First-principles data

The reaction MoO2Cl2 → MoO2Cl* + Cl* at a full inhibitor layer of benzoic acid (bound by PhCOOH → C7H5O2* + ½ H2; 2.0 per nm²), less one molecule per cell, on clean (110) surface of molybdenum (A = 1.54 nm², P = 10 Pa) was studied in transition-state theory on optB88-vdW//r²SCAN+rVV10 (remark: not checked against measurements; the product can fall back, so it assumes a further step that takes 1 s; with estimated vibrations), where its log10 of the net rate per site in s⁻¹, ignoring competing reactions (250 °C) equals 0.0, its log10 of the net rate per site in s⁻¹, ignoring competing reactions (400 °C) equals 0.0 and its log10 of the net rate per site in s⁻¹, ignoring competing reactions (550 °C) equals 0.0.